Simulation summary

formula & space group & method & remark & formation energy [eV per atom] \\
\hline
orthorhombic Ge2SbTe2I3 & Cmcm, #63 & DFT-LDA & doubtful: it includes the strain energy of another functional's geometry & -0.30 \\